DFT results

DFT-r2SCAN gives Al5W [P6322, No. 182] (remark: not checked against measurements) a share of the Fermi surface area (open sheets) of 93 % and a share of the Fermi surface area (closed electron pockets) of 6 %. DFT-HSE06 gives a B dopant on a Be site (B_Be) in α-BeO (remark: this method missed its lab check) a highest stable charge of 1 e and a lowest stable charge of -1 e. r2SCAN-D4//PBE0-D3(BJ) gives the gas-phase reaction CF2Cl2 → CF2Cl + Cl a bond dissociation enthalpy at 298 K of 324.8 kJ/mol. rev-vdW-DF2 gives the step in which adsorbed AlH(CH3)2Cl and adsorbed Rh(CO)2 react to give adsorbed Al(CH3)2Cl and adsorbed RhH(CO)2 on Al/Rh-terminated RhAl(110) (remark: the saddle has no imaginary mode on a rigid slab; the barrier may be far too high, as the path may not begin at the reactant's lowest pose) a Al-H distance in the transition state (breaking bond) of 2.95 Å, a H-Rh distance in the transition state (forming bond) of 1.64 Å, a net Bader charge on the adsorbate in the transition state of -0.79 e and a zero-point correction to the forward barrier of 0.00 eV. r2SCAN with HSE06 band edges predicts that an As dopant on an O site (As_O) in B1 MgO (remark: a further charge may be stable; this method missed its lab check) has a highest stable charge of 5 e and a lowest stable charge of -1 e. r2SCAN+rVV10 gives the reaction [I]* + Ru(EtCp)2 → EtCp* + [I]Ru(EtCp) (Ru(EtCp)2 = bis(ethylcyclopentadienyl)ruthenium) at a full inhibitor layer of iodoethane (bound by EtI → C2H5* + I*; 2.7 per nm²), less one molecule per cell, on pristine Cu(111) (1.48 nm² cell) (remark: an unconfirmed saddle) a reacting Ru-I distance at the transition state of 3.12 Å, a reacting Ru-C distance at the transition state (shortest of 5) of 2.19 Å, a reacting Ru-C distance at the transition state (longest of 5) of 2.96 Å and a reacting C-Cu distance at the transition state of 2.37 Å. r2SCAN+rVV10 gives (3-aminopropyl)triethoxysilane adsorbed on β-Si3N4(0001) with 6.0 F and 6.0 NH per nm² (coverage 0.67 per nm², intact) a deformation energy of the surface of 0.03 eV, a deformation energy of the adsorbate of 0.08 eV, an interaction energy of the deformed adsorbate and surface of -1.07 eV and a nonlocal dispersion term of the adsorption energy of -0.61 eV. r2SCAN+rVV10 gives N2O on the pristine trigonal α-quartz SiO2 (0001) surface closed by siloxane bridges (coverage 0.70 per nm², intact) a net Bader charge on the adsorbate of -0.01 e and a vacuum level shift on adsorption of 0.00 eV. r2SCAN+rVV10 predicts that initially bare (10-10)-oriented AlN after a surface uptake of 6.5 × 10¹⁴ HBr/cm² (0.93 nm² cell) (remark: from a provisional projection) has a mean H-N ICOHP (added H bonded to 1 N) of -8.44 eV and a mean H-N bond order ICOBI (added H bonded to 1 N) of 0.80. r2SCAN on HSE06 geometries predicts that the N-Li pair (N_O–Li_Zn) in InGaZnO4 [P2/m, No. 10] (Ga and Zn ordered in rows, charge +1, spin 1/2, on the O site with 2 Ga and 2 Zn at a mean 2.03 Å, about C1 symmetry, nucleus: Ga with 3 O at 1.82 to 1.84 Å and 1 N at 1.90 Å, 1.9 Å from the atom with the most spin) (remark: this charge is never the stable one; the isotropic part lacks core polarization; in a test radical the isotropic part was over 25% off the all-electron value) has an isotropic ⁶⁹Ga hyperfine coupling a of -65.0 MHz and an axial ⁶⁹Ga hyperfine coupling b (A∥ = a + 2b) of 2.76 MHz. B2GP-PLYP-D3(BJ)//ωB97X-D3(BJ) gives gaseous GeOF2 (name: difluorooxogermanium) (remark: not checked against measurements; spin-contaminated) an anion vertical detachment energy of 4.06 eV. DFT-PBEsol gives wurtzite AlN co-doped with Ca (8.33% of cation sites) and Hf (8.33% of cation sites) ((0001) film at -1% biaxial strain, one quasi-random Al40Ca4Hf4N48 cell) (remark: not checked against measurements) a static permittivity perpendicular to c (at fixed strain) of 9.15 and a static permittivity along c (at fixed strain) of 11.42.